amorphous SiO2 with 4.1 OH per nm², C atom (in C2H8NSi; bonded to 2 H, N and C) of the adsorbed product of the step O-SiH2(NEt2)* → O-SiH2(NHEt)* + CH2=CH2 (earlier: SiH2(NEt2)2 binds at O-H and loses NEt2 as HNEt2), coverage 0.69 per nm² by r2SCAN ΔSCF on r2SCAN+rVV10 geometries (remark: not checked against measurements; one small patch, and a learned potential made the glass; the surface is metastable, as it has a lower form; the product may have lower forms) -> core-level C 1s binding-energy shift (relative to C bonded to 2 H, N and C in gaseous SiH2(NEt2)2) 0.38 eV, initial-state part of the C 1s shift (relative to C bonded to 2 H, N and C in gaseous SiH2(NEt2)2) 0.89 eV, final-state (screening) part of the C 1s shift (relative to C bonded to 2 H, N and C in gaseous SiH2(NEt2)2) -0.51 eV
bare monoclinic-phase HfO$_2$ (-111) substrate, C atom (in C3H9OSi; bonded to 3 H and Si; C-Si 1.88 Å) of reacted SiMe3(OH) (split into C3H9OSi (on Hf) and H (on O)), adsorbate coverage of 0.76 per nm² by HSE06 ΔSCF on r2SCAN+rVV10 geometries (remark: not checked against measurements; other products may be lower) -> core-level C 1s binding-energy shift (relative to C bonded to 3 H and Si in gaseous SiMe3(OH)) -0.84 eV
4H-SiC (P6$_3$mc), F–Mg complex (F$_{C}$–Mg$_{Si}$), 4H polytype, charge +1, on the Si site with 4 C at 1.88 to 1.89 Å and the C site with 4 Si at 1.88 to 1.90 Å, atom: C with 3 Si at 1.81 to 1.83 Å and 1 Mg at 2.05 Å, 2.1 Å from the defect by r2SCAN ΔSCF (remark: such values missed their lab check) -> core-level C 1s binding-energy shift (relative to the same site in the perfect crystal) -0.92 eV, core-level C 1s binding-energy shift (relative to the mean over C's sites in the perfect crystal) -0.94 eV, initial-state part of the C 1s shift (relative to the same site in the perfect crystal) -0.92 eV, final-state (screening) part of the C 1s shift (relative to the same site in the perfect crystal) 0.00 eV
F- and NH-terminated amorphous Si$_3$N$_4$ (4.3 and 4.3 per nm², respectively), C atom (bonded to 3 H and C) of intact adsorbed EtOH, adsorbate coverage of 0.86 per nm² by r2SCAN ΔSCF on r2SCAN+rVV10 geometries (remark: not checked against measurements; one small patch, and a learned potential made the glass; the surface is metastable, as it has a lower form) -> core-level C 1s binding-energy shift (relative to C bonded to 3 H and C in gaseous EtOH) 0.04 eV, initial-state part of the C 1s shift (relative to C bonded to 3 H and C in gaseous EtOH) 1.14 eV, final-state (screening) part of the C 1s shift (relative to C bonded to 3 H and C in gaseous EtOH) -1.10 eV